Computed values

With LAK, we obtain for NbTi3C4 in Cmmm, no. 65 a calculated band gap of 0.0 eV.
Calculations on YCuNiGe2 in I-4m2, no. 119 with HSE03 yield a calculated band gap of 0.0 eV.
Calculations on Ba2CaS3 in P-3m1 with DFT-HSE06 yield a calculated band gap of 3.1 eV.
With DFT-HSE06, we obtain for Rb2LiAlF6 in P-3m1, no. 164 a calculated band gap of 9.1 eV.